Calculated properties

1. Al₄FeMn (P4/mmm): r²SCAN square root of the Fermi-surface average of v_F² 3.94 10⁵ m/s, ħω_p,a 3.12 eV, plasma frequency along the b axis 3.12 eV, c-axis plasma energy ħω_p 0.50 eV
2. Ge₂Rh₅Si (Pbam): r²SCAN square root of the Fermi-surface average of v_F² 2.50 10⁵ m/s, ħω_p,a 2.82 eV, plasma frequency along the b axis 2.01 eV, c-axis plasma energy ħω_p 2.96 eV
3. MnRh₆Sc₅ (Immm): r²SCAN square root of the Fermi-surface average of v_F² 6.42 10⁵ m/s, ħω_p,a 4.00 eV, plasma frequency along the b axis 4.05 eV, c-axis plasma energy ħω_p 3.82 eV
4. Fe2CrAl (Fm-3m): r²SCAN square root of the Fermi-surface average of v_F² 3.17 10⁵ m/s, ħω_p,a 3.45 eV, plasma frequency along the b axis 3.45 eV, c-axis plasma energy ħω_p 3.45 eV
5. Co₂Si₂Y (I4/mmm): r²SCAN square root of the Fermi-surface average of v_F² 4.68 10⁵ m/s, ħω_p,a 3.47 eV, plasma frequency along the b axis 3.47 eV, c-axis plasma energy ħω_p 5.08 eV
6. AlCo₂ (P3̄m1): r²SCAN square root of the Fermi-surface average of v_F² 5.77 10⁵ m/s, ħω_p,a 5.82 eV, plasma frequency along the b axis 5.82 eV, c-axis plasma energy ħω_p 5.51 eV
7. Co₇Ni₃ (Amm2): r²SCAN square root of the Fermi-surface average of v_F² 4.95 10⁵ m/s, ħω_p,a 6.57 eV, plasma frequency along the b axis 6.69 eV, c-axis plasma energy ħω_p 6.47 eV
8. Co₃Mg₂Si (R3̄m): r²SCAN square root of the Fermi-surface average of v_F² 2.84 10⁵ m/s, ħω_p,a 3.06 eV, plasma frequency along the b axis 3.06 eV, c-axis plasma energy ħω_p 3.09 eV
9. Rh₇Ti (Fm3̄m): r²SCAN square root of the Fermi-surface average of v_F² 5.67 10⁵ m/s, ħω_p,a 6.86 eV, plasma frequency along the b axis 6.86 eV, c-axis plasma energy ħω_p 6.86 eV
10. IrSiZr (Pnma): r²SCAN square root of the Fermi-surface average of v_F² 3.01 10⁵ m/s, ħω_p,a 2.38 eV, plasma frequency along the b axis 2.85 eV, c-axis plasma energy ħω_p 3.32 eV
11. AlLaPr (P6₃/mmc): r²SCAN square root of the Fermi-surface average of v_F² 3.23 10⁵ m/s, ħω_p,a 2.88 eV, plasma frequency along the b axis 2.88 eV, c-axis plasma energy ħω_p 4.06 eV
12. Al₄Tb (Imma): r²SCAN square root of the Fermi-surface average of v_F² 6.70 10⁵ m/s, ħω_p,a 5.13 eV, plasma frequency along the b axis 3.20 eV, c-axis plasma energy ħω_p 3.34 eV